Calculated properties

Compound; Space group; System; Functional; Result
Ge5SiN8; R-3m; under uniaxial strain of -1.2% in the [1-100] direction; DFT (LDA); "energy relative to the unstrained cell 2.080 meV/atom; uniaxial stress, positive in tension -5.989 GPa"
PtPdGeSi; Pm; under uniaxial strain of +1.6% in the [100] direction; PET-OMat-S (machine-learned potential); "energy relative to the unstrained cell 1.272 meV/atom; uniaxial stress, positive in tension 1.548 GPa"
Si2CGe; P-4m2; +2% biaxial strain parallel to (001); PET-OMAD-S (machine-learned potential); "energy relative to the unstrained cell 6.583 meV/atom; mean in-plane stress, positive in tension 3.181 GPa"
zirconium oxide ZrO2; P42/nmc; -2.4% biaxial strain parallel to (001); DFT-PBEsol; "energy relative to the unstrained cell 24.37 meV/atom; mean in-plane stress, positive in tension -14.71 GPa"
Al2NP; P3m1; (0001)-plane biaxial strain: +1.5%, cell clamped out of plane; DFT-PBEsol; "energy relative to the unstrained cell 5.320 meV/atom; mean in-plane stress, positive in tension 3.736 GPa"
SnSi7C8; Cm; -1% biaxial strain in the (001) plane; MACE-MPA-0+D3(BJ) (machine-learned potential); "energy relative to the unstrained cell 3.563 meV/atom; mean in-plane stress, positive in tension -5.267 GPa"
magnesium tin bromide Mg2SnBr6; -; sheet, strained -0.8% along both in-plane axes; PET-OMat-S (machine-learned potential); "energy relative to the unstrained cell 0.650 meV/atom; mean in-plane stress, positive in tension -0.278 N/m"
intermetallic AgCu2Sn; Pm; under uniaxial strain of +1.2% in the [001] direction; PET-OMAD-S (machine-learned potential); "energy relative to the unstrained cell 0.412 meV/atom; uniaxial stress, positive in tension 0.670 GPa"